[r²SCAN] CaMg2(PO4)2 (P-3): vibrational contribution to the free energy at 50 K = 89 meV per atom, vibrational contribution to the free energy at 100 K = 88 meV per atom, vibrational contribution to the free energy at 200 K = 80 meV per atom, vibrational contribution to the free energy at 298 K = 66 meV per atom, vibrational contribution to the free energy at 600 K = -9 meV per atom, vibrational contribution to the free energy at 1000 K = -160 meV per atom